DFT results

Crystal & Symmetry & Functional & Interband ε2 averaged over 800–2500 nm \\
\hline
Al3CuNi2 & P4/mmm & r²SCAN & 18 \\
Mg5Au6Sn & Cmmm & r²SCAN & 64 \\
Ga2MnRh4V & P4/mmm & r²SCAN & 32 \\
B2C2Mo3Zr & Amm2 & r²SCAN & 42 \\
Ir6ScTi5 & Immm & r²SCAN & 22 \\
La2Rh2Ag & Immm & r²SCAN & 26 \\
Bi2PtZr6 & P-62m & r²SCAN & 34 \\
CoCu2Pt4 & Cmmm & r²SCAN & 60 \\
Bi2La4SbSe & P2/m & r2SCAN+rVV10 & 2.1 \\
Pd2RhSe6 & C2/m & r2SCAN+rVV10 & 22 \\
Ta4VW5 & P4/mmm & r²SCAN & 21 \\
PdBr3F & C2/m & r²SCAN & 3.3 \\
Al2La2Se & R-3m & r2SCAN+rVV10 & 23 \\
Ca3MgSn12 & P4/mmm & r²SCAN & 106 \\
Ga16Ir3La4 & P4/mmm & r²SCAN & 29 \\
As3Cu5Sr & Cmcm & r²SCAN & 22 \\
MoNbPtRh & Pmmm & r²SCAN & 36 \\
BaNiRhSn2 & I-4m2 & r²SCAN & 18 \\
NbTeSe & P3m1 & r2SCAN+rVV10 & 19 \\
SrRhBi & Pnma & r2SCAN+rVV10 & 29 \\
Cs2PaPb2S6 & C2/m & r2SCAN+rVV10 & 1.4 \\
HfRh2Si & Cmcm & r²SCAN & 24 \\
Al2Co & P-62m & r²SCAN & 31 \\
Hf2NSnZr & Cmcm & r²SCAN & 31 \\
AuLa2Pt3Si4 & P-4m2 & r²SCAN & 25 \\
Ir2PdRh & R-3m & r²SCAN & 96 \\
Ga3Ir4Sc & P4/mmm & r²SCAN & 28 \\
Pd8SSe2 & C2/m & r²SCAN & 39 \\
Sc6Si2PSe3 & C2/m & r²SCAN & 9.4 \\
NiSnTi & Pnma & r²SCAN & 32 \\
Fe2P-type Pt2Ge & P-62m & r²SCAN & 15 \\
AgZn5Zr6 & Immm & r²SCAN & 32 \\